an O vacancy with 2 added F near the a-SiO₂/a-InGaZnO₄ interface (model 2) (0.5 Å into the a-InGaZnO₄ from interface 2) was studied in HSE06 hybrid DFT (remark: one site in one model; the defect moves or rebonds away from this site; a lower structure may be missing; not checked against measurements), where its passivation reaction energy (negative if exothermic) exchanging atoms with F2 molecules (Fermi level at mid-gap of amorphous InGaZnO4) equals -4.80 eV and its passivation reaction energy (negative if exothermic) from 2 HF, releasing H2 (Fermi level at mid-gap of amorphous InGaZnO4) equals 1.01 eV.